- a 6-atom Mn cluster on Pt(111), unreacted with the surface: RPBE (remark: the same calculation in r2SCAN+rVV10 missed its lab check) relative energy of the upright or heaped isomer with respect to the flat-lying isomer 1.49 eV
- Sn_3 cluster adsorbed on Ir(111), no chemical reaction with the support: RPBE (remark: the same calculation in r2SCAN+rVV10 missed its lab check) relative energy of the upright or heaped isomer with respect to the flat-lying isomer 2.17 eV
- adsorbed cobalt cluster of 5 atoms on clean α-MoO3(010), no chemical reaction with the support: rev-vdW-DF2 (remark: the same calculation in r2SCAN+rVV10 missed its lab check; an atom lies within the surface; may include a change of the surface itself; the flat form isn't level) relative energy of the upright or heaped isomer with respect to the flat-lying isomer 0.37 eV
- supported Rh_6 cluster on bare IrO2(110), no chemical reaction with the support: RPBE (remark: the same calculation in r2SCAN+rVV10 missed its lab check; the program warned about an electronic state; the thin slab distorts) relative energy of the upright or heaped isomer with respect to the flat-lying isomer -0.62 eV